According to PBEsol, O substituting for N (site 5 of 6) in TaMo7N8 (Cm) (1 in 16) has a substitution energy of -1.12 eV.
At the r2SCAN level, O3Sn2Zn (#31) shows a directional harmonic mean hole mass ⟨1/mh*⟩⁻¹ of 0.505 m₀.
At the r²SCAN+rVV10 level, Ge_B in BC4LiN4 (#215) (1 in 4) shows a substitution energy of 5.17 eV.
At the r2SCAN level, neutral Zn_Ga in GaRhZn2 (#194) (32-atom cell) shows a D(E) averaged from about 0.4 eV below to about 0.4 eV above EF of 0.428 states/eV per atom.